[PET-MAD-S 1.6 (machine-learned potential)] Zr2TiN3 in P2/m: volume = 11.4 Å³/atom
[GFN1-xTB (tight binding)] CSi7 in Amm2: volume = 19.1 Å³/atom
[PET-MAD-S 1.6 (machine-learned potential)] SnGeSi12 in R3m, -0.75% biaxial strain parallel to (0001): volume = 21.0 Å³/atom
[SevenNet-l3i5 (machine-learned potential)] Zn7S2Se5 in R3m, +0.75% uniaxial strain along [0001]: volume = 22.7 Å³/atom